{"formula": "CaAl4", "sg": "I4/mmm", "xc": "r2SCAN", "mean Bader effective charge QB of Ca [e]": 1.38}
{"formula": "Cd3O2Cl2", "sg": "P2_1/c", "xc": "r2SCAN", "mean Bader effective charge QB of Cd [e]": 1.25, "mean Bader effective charge QB of O [e]": -1.19, "mean Bader effective charge QB of Cl [e]": -0.69}
{"formula": "Ca2NiMnO6", "sg": "P312", "xc": "r2SCAN+U", "mean Bader effective charge QB of Ca [e]": 1.63, "mean Bader effective charge QB of Ni [e]": 1.49, "mean Bader effective charge QB of Mn [e]": 1.96, "mean Bader effective charge QB of O [e]": -1.12}
{"formula": "K3TeCl", "sg": "P2_1/m", "xc": "r2SCAN+rVV10", "mean Bader effective charge QB of K [e]": 0.80, "mean Bader effective charge QB of Te [e]": -1.52, "mean Bader effective charge QB of Cl [e]": -0.87}
{"formula": "Y3Pd4Zn2", "sg": "C2/m", "xc": "r2SCAN", "mean Bader effective charge QB of Y [e]": 1.74, "mean Bader effective charge QB of Pd [e]": -1.24, "mean Bader effective charge QB of Zn [e]": -0.12}
{"formula": "BaPbGeO4", "sg": "P2_12_12_1", "xc": "r2SCAN", "mean Bader effective charge QB of Ba [e]": 1.63, "mean Bader effective charge QB of Pb [e]": 1.33, "mean Bader effective charge QB of Ge [e]": 2.40, "mean Bader effective charge QB of O [e]": -1.34}
{"formula": "HfTi2NiPd3As4", "sg": "Pm", "xc": "r2SCAN", "mean Bader effective charge QB of Hf [e]": 1.75, "mean Bader effective charge QB of Ti [e]": 1.46, "mean Bader effective charge QB of Ni [e]": -0.10, "mean Bader effective charge QB of Pd [e]": -0.49, "mean Bader effective charge QB of As [e]": -0.78}
{"formula": "Ra2ScOsO6", "sg": "Fm-3m", "xc": "r2SCAN", "mean Bader effective charge QB of Ra [e]": 1.62, "mean Bader effective charge QB of Sc [e]": 2.08, "mean Bader effective charge QB of Os [e]": 2.28, "mean Bader effective charge QB of O [e]": -1.27}
{"formula": "UCuSb2", "sg": "P2_1/m", "xc": "r2SCAN", "mean Bader effective charge QB of U [e]": 1.48, "mean Bader effective charge QB of Cu [e]": -0.13, "mean Bader effective charge QB of Sb [e]": -0.68}
{"formula": "Ba2PdNbO6", "sg": "Fm-3m", "xc": "r2SCAN", "mean Bader effective charge QB of Ba [e]": 1.60, "mean Bader effective charge QB of Pd [e]": 1.30, "mean Bader effective charge QB of Nb [e]": 2.76, "mean Bader effective charge QB of O [e]": -1.21}
{"formula": "SbO2H5F6", "sg": "P-1", "xc": "r2SCAN+rVV10", "mean Bader effective charge QB of Sb [e]": 3.41, "mean Bader effective charge QB of O [e]": -1.22, "mean Bader effective charge QB of H [e]": 0.67, "mean Bader effective charge QB of F [e]": -0.72}
{"formula": "SrLaFeO4", "sg": "I4mm", "xc": "r2SCAN+U", "mean Bader effective charge QB of Sr [e]": 1.58, "mean Bader effective charge QB of La [e]": 2.11, "mean Bader effective charge QB of Fe [e]": 1.87, "mean Bader effective charge QB of O [e]": -1.39}